At the scalar-relativistic ωB97M-V level, the helium–hafnium neutral-atom pair in isolation (pair energy minus the sum of the isolated-atom energies, lowest state found) (remark: not checked against measurements) shows an interatomic potential energy U(r) at r = 0.35 Å of 657.0 eV, an interatomic potential energy U(r) at r = 0.4 Å of 464.3 eV, an interatomic potential energy U(r) at r = 0.45 Å of 335.0 eV and an interatomic potential energy U(r) at r = 0.5 Å of 245.7 eV.

At the scalar-relativistic Hartree-Fock level, the tellurium–lanthanum neutral-atom pair in isolation (pair energy minus the sum of the isolated-atom energies, lowest state found) (remark: not checked against measurements) shows an interatomic potential energy U(r) at r = 0.8 Å of 804.1 eV, an interatomic potential energy U(r) at r = 0.9 Å of 518.0 eV, an interatomic potential energy U(r) at r = 1 Å of 340.7 eV, an interatomic potential energy U(r) at r = 1.1 Å of 231.6 eV, an interatomic potential energy U(r) at r = 1.2 Å of 161.9 eV and an interatomic potential energy U(r) at r = 1.3 Å of 114.7 eV.

At the scalar-relativistic Hartree-Fock level, the sodium–rubidium neutral-atom pair in isolation (pair energy minus the sum of the isolated-atom energies, lowest state found) (remark: not checked against measurements) shows an interatomic potential energy U(r) at r = 0.2 Å of 7821.0 eV, an interatomic potential energy U(r) at r = 0.25 Å of 4917.7 eV, an interatomic potential energy U(r) at r = 0.3 Å of 3222.9 eV, an interatomic potential energy U(r) at r = 0.35 Å of 2196.1 eV, an interatomic potential energy U(r) at r = 0.4 Å of 1556.2 eV and an interatomic potential energy U(r) at r = 0.45 Å of 1143.5 eV.

According to scalar-relativistic MP2, the cobalt–tantalum neutral-atom pair in isolation (pair energy minus the sum of the isolated-atom energies, lowest state found) (remark: not checked against measurements; lacks spin-orbit coupling, which matters here; far from CCSD(T), as second order isn't enough) has an interatomic potential energy U(r) at r = 1.2 Å of 36.27 eV, an interatomic potential energy U(r) at r = 1.3 Å of 17.27 eV, an interatomic potential energy U(r) at r = 1.4 Å of 6.092 eV, an interatomic potential energy U(r) at r = 1.5 Å of 0.003 eV and an interatomic potential energy U(r) at r = 1.6 Å of -3.494 eV.